First-principles data

PBE+D3(BJ) gives a La$_{Ba}$ center in BaSnS$_2$ in P2$_1$/c (site fraction 1/8) (remark: doubtful: it includes the strain energy of another functional's geometry) a substitutional energy of 0.56 eV.
r²SCAN gives a Zr$_{Hf}$ center in HfTa$_2$C$_3$ in I4/mmm (site fraction 1/5) a substitutional energy of 0.29 eV.